DFT results

Calculations on orthorhombic TiRuO4 [Cmmm] with GGA-PBE yield a density of states within about 0.4 eV of the Fermi level of 0.534 states/eV per atom and a spin polarisation near the Fermi level of -38.38 %.

Calculations on monoclinic MoSeTe [P21/m] with LDA yield a density of states within about 0.4 eV of the Fermi level of 0.365 states/eV per atom.

With GGA-PBE, we obtain for C15 SrIr2 (remark: doubtful: the average over energy may be far from the value at the Fermi level itself, and can even change the other way) a density of states within about 0.4 eV of the Fermi level of 1.007 states/eV per atom.

Calculations on a neutral H interstitial in HfZr2N3 [I4/mmm] (30-atom cell) with r²SCAN yield a density of states within about 0.4 eV of the Fermi level of 0.287 states/eV per atom.

Calculations on trigonal Ta2W2MoN5 [P3m1] with BLYP yield a density of states within about 0.4 eV of the Fermi level of 0.416 states/eV per atom.

With revPBE, we obtain for fluorine at the oxygen position in rutile-type iridium oxide (1 of 16 replaced) a density of states within about 0.4 eV of the Fermi level of 0.488 states/eV per atom.

Calculations on Ti3Nb2Ru5 [P2/m] with r²SCAN yield a density of states within about 0.4 eV of the Fermi level of 0.731 states/eV per atom.

Calculations on tetragonal LaZnO2 [P4/mmm] with LDA yield a density of states within about 0.4 eV of the Fermi level of 0.262 states/eV per atom.